Crystal  Case  Functional  Remark  Hf 4f7/2 binding energy shift relative to the substrate peak [eV]
fluorinated m-HfO<sub>2</sub>(001) with 7.6 bridging F/nm²  surface Hf atom (bonded to 5 O and 2 F, and to F of the adsorbate; 1.5 Å below the adsorbate-free surface's top heavy atom) beside intact adsorbed MoF6, adsorption density 0.95 nm⁻²  PBEsol ΔSCF on r2SCAN+rVV10 geometries  its lab check passed, but had no case like this; one of several forms of this termination; the surface is metastable, as it has a lower form; partly dissociated, with a bond stretched by over 18%; at best metastable, as a reacted form is lower; less sure for a transition metal in a compound  0.63